formula & space group & system & functional & remark & result \\
\hline
Nb & Im-3m & Si migration by the vacancy mechanism, on Nb's site, paired with a vacancy of Nb & r2SCAN & this method missed its lab check on differences between solutes & activation energy of diffusion with equilibrium vacancies 3.34 eV; activation energy of diffusion at a fixed vacancy concentration 0.55 eV \\
Ta$_{2}$N (ditantalum nitride) & P-31m & Sn diffusion via vacancies, substitutional on the Ta site, paired with a Ta vacancy, chemical potentials limited by the elemental phases or spontaneous vacancy formation, competing compounds neglected & RPBE on r2SCAN geometries & the same calculation in r2SCAN missed its lab check; diffusion in real samples may be far faster & activation energy of diffusion with equilibrium vacancies (Ta-rich) 5.43 eV; activation energy of diffusion with equilibrium vacancies (N-rich) 4.26 eV \\